{"compound": "NiCo2Ge2", "space_group": "P-6m2, #187", "method": "DFT (r2SCAN)", "remark": "not the ground state", "energy of formation [eV per atom]": -0.06}
{"compound": "AcHO2", "space_group": "P21, #4", "method": "DFT (PBEsol)", "shear modulus (Hill average) [GPa]": 36.53, "Young's modulus (Hill average) [GPa]": 94.90, "Poisson's ratio (Hill average)": 0.299, "longitudinal speed of sound in a polycrystal [km/s]": 4.081, "transverse speed of sound in a polycrystal [km/s]": 2.185}
{"compound": "Ge5Si2C", "space_group": "Pm", "system": "neutral C vacancy, 32-atom cell", "method": "DFT (r2SCAN)", "mean outward shift of the defect site's first shell of neighbours [Å]": -0.251, "largest shift of a host atom [Å]": 1.726}
{"compound": "AlPSe3", "space_group": "C2/m, #12", "system": "neutral Se on the P site (Se_{P}), 30-atom cell, from the pure elements", "method": "PBEsol+D3", "remark": "doubtful: it includes the strain energy of another functional's geometry", "defect formation energy [eV]": 0.88}